PBEsol run on NiRu3Si8 in No. 221 finished: volume = 14.3 Å³/atom
PBEsol run on Ti3Mo3C2O4 in P-3m1 finished: volume = 10.1 Å³/atom
SevenNet-0 (machine-learned potential) run on CaPbTi2O6 in No. 25 (remark: doubtful: it relaxed to a cell whose proportions differ from the given one's by over 8%) finished: volume = 13.7 Å³/atom
PBE+D3(BJ) run on MoReS2Se2 in P3m1 finished: volume = 18.2 Å³/atom